First-principles data

formula & space group & functional & remark & top zone-centre optical mode [cm^-1] \\
\hline
Ta4PtNi & P4/mcc & PET-OMat-S (machine-learned potential) & without LO-TO splitting & 282 \\
At2Br & C2 & rVV10 & without LO-TO splitting & 148 \\
Hf2CSb & P63/mmc & PET-OMat-S (machine-learned potential) & without LO-TO splitting & 558 \\
Pt4Cu & R-3m, #166 & PET-OMat-S (machine-learned potential) & without LO-TO splitting & 234 \\
TaNbIn & I4mm, #107 & DFT-PBEsol & without LO-TO splitting & 200 \\
Al2CS & I-42d, #122 & PET-OMat-S+D3(BJ) (machine-learned potential) & without LO-TO splitting & 768 \\
AlGeTe3 & P-31m, #162 & rVV10 & without LO-TO splitting & 266 \\
ScNbGe & P4/nmm & AM05 & without LO-TO splitting & 279 \\
Pd2In & C2/m & DFT-PBEsol & without LO-TO splitting & 202 \\
Au4Cu4Sn & I4/m, #87 & DFT-PBEsol & without LO-TO splitting & 239 \\
CoAgAl2 & P-3m1, #164 & DFT-PBEsol & without LO-TO splitting & 356 \\
Rh2PdSn & I4/mmm, #139 & DFT-PBEsol & without LO-TO splitting & 225 \\
W2Se3Te & P2/m, #10 & PET-OMAD-S+D3(BJ) (machine-learned potential) & without LO-TO splitting & 300 \\
MgCd3ZnTe5 & R3m, #160 & DFT-PBEsol & without LO-TO splitting & 268 \\
Ba3Ga2Ge2 & Immm, #71 & PET-OMat-S (machine-learned potential) & without LO-TO splitting & 215 \\
Zr2ZnAl & Amm2, #38 & MACE-MPA-0 (machine-learned potential) & without LO-TO splitting & 288 \\
SrHOI & P63mc, #186 & DFT-PBEsol & without LO-TO splitting & 3561 \\
MoRh2Co & I4/mmm, #139 & PET-OMat-S (machine-learned potential) & without LO-TO splitting & 221 \\
Cu2NiAsS4 & I-42m, #121 & MACE-MPA-0 (machine-learned potential) & without LO-TO splitting & 282 \\
Ca3MnGa3Ge2 & P-62m & DFT-PBEsol & without LO-TO splitting & 235 \\
Ag6InAl & R-3, #148 & MACE-MPA-0 (machine-learned potential) & without LO-TO splitting & 212 \\
SnGeTe3 & P-31m, #162 & rVV10 & without LO-TO splitting & 249 \\
Ir4Rh5Ni & P4/mmm, #123 & DFT-PBEsol & without LO-TO splitting & 253 \\
V4Pd5 & I4/mmm, #139 & MACE-MPA-0 (machine-learned potential) & without LO-TO splitting & 231 \\